Computed values

formula; case; method; remark; last normal stress before it first gives way [GPa]
Σ5 (210)[001] symmetric tilt grain boundary in fcc Ir; pulled along its normal at 0 K with the lateral lattice held, 30-site bicrystal 3.9 Å across at its narrowest with boundaries 13 Å apart, 450 eV cutoff; RPBE; not checked against measurements; 23.1
Tl substituting for Au at the Σ7 (321)[-111] symmetric tilt grain boundary in fcc Au; one Tl atom per 0.32 nm² of boundary, pulled along its normal at 0 K with the lateral lattice held, 44-site bicrystal 5.1 Å across at its narrowest with boundaries 12 Å apart; RPBE; not checked against measurements; 0.9